Ti4PdInC2 (space group P-6m2) by PBEsol -> lowest optical phonon at the zone centre (negative if imaginary) 58.19 cm⁻¹, resistivity from phonons at 300 K (in the basal plane) 38.64 μΩ cm, resistivity from phonons at 300 K (along c) 146.8 μΩ cm, electron-phonon coupling constant λ 0.705, electrons' mean free path at 300 K 3.646 nm